Sc4RuCuAgGa in R-3m, #166, (2,2) superlattice by r2SCAN meta-GGA → density of states N(E) averaged over approximately EF ± 0.4 eV 0.566 states/eV per atom
Co3Ru3Al5Ge in Cmm2, #35, (1,1) superlattice by AM05 → density of states N(E) averaged over approximately EF ± 0.4 eV 0.536 states/eV per atom
BaCo3Pb2 in P6/mmm, #191 by GGA-PBEsol → density of states N(E) averaged over approximately EF ± 0.4 eV 1.331 states/eV per atom, VRH shear modulus G 48.19 GPa, E_Hill 122.7 GPa, stiffness matrix element C11 141.5 GPa, stiffness matrix element C12 48.24 GPa, stiffness matrix element C13 67.09 GPa
HfPd in P4/nmm, #129 by MVS (remark: doubtful: the average over energy may be far from the value at the Fermi level itself, and can even change the other way) → density of states N(E) averaged over approximately EF ± 0.4 eV 0.788 states/eV per atom
Ba4Hg3Ga in Pmm2, #25 by HSE06 hybrid DFT → density of states N(E) averaged over approximately EF ± 0.4 eV 0.773 states/eV per atom
Hf2Zr2C3S in Cmm2, #35, (2,2) superlattice by mBEEF → density of states N(E) averaged over approximately EF ± 0.4 eV 0.237 states/eV per atom
Ta4FeCo in I422 by MS0 → density of states N(E) averaged over approximately EF ± 0.4 eV 0.957 states/eV per atom
Ti2AlInN in P2/m, #10, (1,1) superlattice by r2SCAN meta-GGA → density of states N(E) averaged over approximately EF ± 0.4 eV 0.483 states/eV per atom
V2RuPt in Pmmm, #47, (4,4) superlattice by r2SCAN meta-GGA → density of states N(E) averaged over approximately EF ± 0.4 eV 1.062 states/eV per atom
ZrTaNbN in P4mm, #99, (1,1) superlattice by AM05 → density of states N(E) averaged over approximately EF ± 0.4 eV 0.739 states/eV per atom
MoNi3Cu4 in P-4m2, #115 by BLYP → density of states N(E) averaged over approximately EF ± 0.4 eV 0.986 states/eV per atom, maximum local spin moment 0.000 Bohr magnetons
ordered Zr1.5Ti1.5Sn in P-6m2, #187, (1,1) superlattice by GGA-PBEsol → density of states N(E) averaged over approximately EF ± 0.4 eV 1.132 states/eV per atom
Ni2Sn3 in P-3m1, #164 by LAK → density of states N(E) averaged over approximately EF ± 0.4 eV 0.508 states/eV per atom
Co3Pt in P4/mmm, #123 by HSE12 → density of states N(E) averaged over approximately EF ± 0.4 eV 0.394 states/eV per atom, spin polarisation of the electronic states near the Fermi level -52.42 %, maximum local spin moment 2.260 Bohr magnetons
NbWFe2Co8 in P-4m2, #115, (1,1) superlattice by r2SCAN meta-GGA → density of states N(E) averaged over approximately EF ± 0.4 eV 1.053 states/eV per atom, spin polarisation of the electronic states near the Fermi level -52.21 %, maximum local spin moment 2.827 Bohr magnetons
Cs3RbK2BiAs in P3m1, 1 + 1 superlattice by GGA-PBEsol → density of states N(E) averaged over approximately EF ± 0.4 eV 0.744 states/eV per atom
CaPt2Sb2 in P4/nmm, #129 by GGA-PBEsol → density of states N(E) averaged over approximately EF ± 0.4 eV 0.459 states/eV per atom
ZrNi2SiGe in I4mm, #107, (1,1) superlattice by revTPSS → density of states N(E) averaged over approximately EF ± 0.4 eV 0.620 states/eV per atom
HfGaSn2 in I4/mmm, #139 by rSCAN → density of states N(E) averaged over approximately EF ± 0.4 eV 0.559 states/eV per atom
V2Pd in P4/nmm by AM05 → density of states N(E) averaged over approximately EF ± 0.4 eV 0.950 states/eV per atom
BaPtGaSnGe in Amm2, #38, (2,2) superlattice by GGA-PBEsol → density of states N(E) averaged over approximately EF ± 0.4 eV 0.356 states/eV per atom
ordered Hf2Zr0.5Ti0.5N in Cmmm, #65, (1,1) superlattice by r2SCAN+SOC → density of states N(E) averaged over approximately EF ± 0.4 eV 0.557 states/eV per atom
Hg4SrAs2 in R-3m, #166 by MS-B86bl → density of states N(E) averaged over approximately EF ± 0.4 eV 0.325 states/eV per atom
WMoRuRh in P4/mmm, #123, (2,2) superlattice by TM → density of states N(E) averaged over approximately EF ± 0.4 eV 0.808 states/eV per atom
Y4AgAuMg2 in P4/nmm, #129, (2,2) superlattice by MS-PBEl → density of states N(E) averaged over approximately EF ± 0.4 eV 0.863 states/eV per atom
IrFe2Co2Ni in P2, #3, (1,1) superlattice by DFT-LDA → density of states N(E) averaged over approximately EF ± 0.4 eV 1.460 states/eV per atom, spin polarisation of the electronic states near the Fermi level 1.22 %, maximum local spin moment 2.315 Bohr magnetons
Pt10SnPb in Pmmm, #47, (1,1) superlattice by r2SCAN meta-GGA → density of states N(E) averaged over approximately EF ± 0.4 eV 0.790 states/eV per atom
ZrScAl in P3m1, #156, (2,2) superlattice by DFT-LDA → density of states N(E) averaged over approximately EF ± 0.4 eV 1.075 states/eV per atom
Co2NiCuAl2In2 in Pm, #6, (2,2) superlattice by r2SCAN meta-GGA → density of states N(E) averaged over approximately EF ± 0.4 eV 0.399 states/eV per atom, spin polarisation of the electronic states near the Fermi level -14.36 %, maximum local spin moment 1.003 Bohr magnetons
NbVCr4 in Pmma, #51, (2,2) superlattice by GGA-PBEsol → density of states N(E) averaged over approximately EF ± 0.4 eV 1.195 states/eV per atom
SnAu in P6/mmm, #191, (4,4) superlattice by r2SCAN-L → density of states N(E) averaged over approximately EF ± 0.4 eV 0.385 states/eV per atom
LaRh2Si2O in I4/mmm, #139 by TM → density of states N(E) averaged over approximately EF ± 0.4 eV 0.405 states/eV per atom